When LaAsP2 (space group C2/m, monoclinic) (+1.5% (010) biaxial strain) is calculated with PET-OMat-S (machine-learned potential), the energy relative to the unstrained structure is 3.190 meV atom⁻¹ and the avg. in-plane stress (+ = tension) is 1.585 GPa. We ran MACE-MPA-0 (machine-learned potential) on NaCoCl3 (space group Cmcm, orthorhombic) (-0.8% (001) biaxial strain) and found that its energy relative to the unstrained structure is 0.614 meV atom⁻¹ and its avg. in-plane stress (+ = tension) is -0.602 GPa. When an ultrathin sheet of AuBr (-1% in-plane biaxial strain) is calculated with DFT (PBE), the energy relative to the unstrained structure is 0.510 meV atom⁻¹ and the average in-plane stress (tensile positive) is -0.152 N/m. When VAlO3 (space group R32) (+1.5% biaxial strain in the (0001) plane, other dimensions held) is calculated with MACE-MPA-0 (machine-learned potential), the energy relative to the unstrained structure is 6.704 meV atom⁻¹ and the avg. in-plane stress (+ = tension) is 7.131 GPa.